DFT results

1. lithium scandium zirconium oxide LiScZr2O6 (Pmn21), ion: Li, by: vacancy, directions: 1: a learned potential (on structures that it relaxed and DFT didn't) migration barrier for Li by vacancies along the easiest path, by a learned potential 1.04 eV
2. sodium lithium chromium fluoride Na4Li6Cr5F24 (I41/a), ion: Li, by: vacancy, directions: 1: a learned potential (on structures that it relaxed and DFT didn't) migration barrier for Li by vacancies along the easiest path, by a learned potential 0.39 eV